Computed values

formula & symmetry & theory & remark & magnetization M [μB/atom] \\
\hline
BaIn6 & P4/nbm & r²SCAN & - & 0.00 \\
AlAuCa & Pnma & r²SCAN & - & 0.00 \\
CoB & Pnma & BEEF-vdW & - & 0.00 \\
KMg$_4$P$_3$O$_{12}$ & Pnnm & r²SCAN & - & 0.00 \\
Sn$_4$Ti$_7$ & R-3m & r2SCAN+rVV10 & - & 0.00 \\
AlSb$_2$Te$_2$Cl$_4$ & P-1 & r2SCAN+rVV10 & - & 0.00 \\
ordered CdTe$_{0.5}$Se$_{0.5}$ & I-42d & r²SCAN & - & 0.00 \\
BiNi$_2$S & Fmm2 & r2SCAN+rVV10 & - & 0.00 \\
Sr32ZrV7N32 & P1 & r²SCAN & the magnetic order is undecided & 0.01 \\
SrMnP2O7 & P21/c & r2SCAN+U & - & 0.00 \\
CdKAs & P4/nmm & r²SCAN & - & 0.00 \\
Ag8PbCd15Ga8S32 & P1 & r2SCANh & - & 0.00 \\
Rh$_7$Ge & Fm-3m & r²SCAN & - & 0.00 \\
Mg8Hg4CdZn3S16 & I-4m2 & r2SCANh & - & 0.00 \\
pyrochlore Nd$_2$Ce$_2$O$_7$ & - & r²SCAN & 4f moments left out & 0.00 \\
Cu2SiSe2S & Cmc21 & r2SCANh & - & 0.00 \\
Ni$_{15}$TiSi$_{24}$ & P3m1 & r²SCAN & - & 0.00 \\
CaTeO4 & P2/c & r²SCAN & - & 0.00 \\
InYS$_3$ & P2$_1$/m & r²SCAN & - & 0.00 \\
YFeSi3 & I4mm & r²SCAN & - & 0.00 \\
Ni$_2$PrP$_2$ & I4/mmm & r²SCAN & 4f moments left out & 0.00 \\
Os$_3$W & P6$_3$/mmc & r2SCAN+rVV10 & - & 0.00 \\
TcGa31Sb8As24 & R3m & r2SCANh & - & 0.00 \\
Sn$_2$InS$_4$ & Cmmm & r2SCAN+rVV10 & - & 0.00 \\